We ran r2SCAN+rVV10 on Rb$_3$La$_2$PuTe$_6$ (space group C2/m, no. 12) and found that its Pu spin moment magnitude (with SOC) is 4.80 Bohr magnetons and its total spin magnetization with SOC is 4.87 μB per formula unit.
When Na$_2$Sc$_2$Sb$_2$O (space group I4/mmm, no. 139) is calculated with r2SCAN, the dip position in the reflection spectrum is 540 nm and the reflectivity at the dip wavelength is 26 %.
When Sc$_2$AlVO$_6$ (space group R3, no. 146) is calculated with r2SCAN+U shifted to the HSE06 gap, the photon energy at which the direct absorption coefficient reaches 1 μm⁻¹ is 3.16 eV, the theoretical blueshift of the absorption onset from the bandgap is 0.09 eV, the photon energy at which the direct absorption coefficient reaches 10 μm⁻¹ is 5.30 eV, the linear absorption coefficient (direct transitions, 589 nm) is 0.00 per μm and the ideal solar cell efficiency for a 0.5 μm thick absorber with direct absorption only is 1.5 %.
When BaLaAuTeS$_2$ (space group Cmcm, no. 63) is calculated with r2SCAN+rVV10, the centre of gravity of the occupied Au 5d states with respect to the top of the valence band is -4.07 eV, the Te 5s PDOS per atom integrated over occupied states is 1.8, the centre of gravity of the occupied Te 5s states with respect to the top of the valence band is -10.96 eV, the Te 5p PDOS per atom integrated over occupied states is 4.8, the centre of gravity of the occupied Te 5p states with respect to the top of the valence band is -2.42 eV and the S 3p PDOS per atom integrated over occupied states is 4.9.
We ran r2SCAN+rVV10 on Sc$_2$TeSe$_2$ (space group Immm, no. 71) and found that its effective mass of electrons along the crystallographic c axis is 0.48 m_e, its m$_e$* along b is 0.56 m_e and its electron effective mass along a is 0.84 m_e.
When CuAuSb$_3$ (space group P$\bar{6}$c2, no. 188) is calculated with r2SCAN, the real permittivity ε′ at 633 nm is -23 and the ε$_2$ at 633 nm is 18.
When La$_2$MgMoO$_6$ (space group P2$_1$/c, no. 14) is calculated with r2SCAN+U, the unsigned quadrupole coupling constant (QCC) of Mg is 3.33 MHz, the highest zero-field quadrupole resonance frequency of the Mg nuclei is 0.925 MHz, the molybdenum electric field gradient (V$_{zz}$) is -11.8 ×10²¹ V/m², the electric field gradient asymmetry η at the molybdenum nucleus is 0.16, the unsigned quadrupole coupling constant (QCC) of Mo is 6.27 MHz and the highest zero-field quadrupole resonance frequency of the Mo nuclei is 1.87 MHz.
When CsSeO$_2$F (space group P2$_1$/m, no. 11) is calculated with r2SCAN with spin–orbit coupling, the spin splitting of the valence band is 0.00 meV, the valence-band spin-splitting constant is 0.00 eV Å, the spin splitting of the conduction band is 0.00 meV and the conduction band spin splitting parameter α$_c$ is 0.00 eV Å.
We ran r2SCAN on Ti6IrTe2 (space group P-62m) and found that its modulus of rigidity is 60.0 GPa, its Young modulus is 157 GPa, its ν is 0.31, its density is 7.56 g/cm3, its inverse volume compressibility is 134 GPa and its universal elastic anisotropy index is 0.12.
When Ba$_2$Pb$_3$O$_8$ (space group C2/m, no. 12) is calculated with HSE06, the theoretical E$_g$ is 2.46 eV.
When Ba$_8$Pd$_3$Au$_2$ (space group Cmmm, no. 65) is calculated with r2SCAN, the reflectivity at 450 nm is 28 %, the reflectivity at 550 nm is 39 %, the reflectivity at 633 nm is 43 % and the reflectivity at 650 nm is 45 %.
We ran r2SCAN with spin–orbit coupling on Cr2SiO4 (space group Fddd) and found that its MAE density is 1.18 MJ/m³ and its anisotropy energy E$_{ani}$ is 0.28 meV per magnetic atom.